Calculations on Ti3Zn5 in Cmmm with r²SCAN yield a bulk modulus B0 of 109 GPa.

Calculations on SrZn5 in Pnma with r²SCAN yield a bulk modulus B0 of 63 GPa.

Calculations on MgMn3Fe3P4 in P-6m2 with r²SCAN yield a bulk modulus B0 of 174 GPa.

With r²SCAN, we obtain for Pd2NbGa in P4/mmm a bulk modulus B0 of 189 GPa.

With r²SCAN, we obtain for Y2Pd2Sn in Cmmm a bulk modulus B0 of 90 GPa.

Calculations on L21 YPd2In with r²SCAN yield a bulk modulus B0 of 114 GPa.

Calculations on ScAl2B6 in P6/mmm with r²SCAN yield a bulk modulus B0 of 196 GPa.

Calculations on Nb2V3Mo in R-3m with r²SCAN yield a bulk modulus B0 of 207 GPa.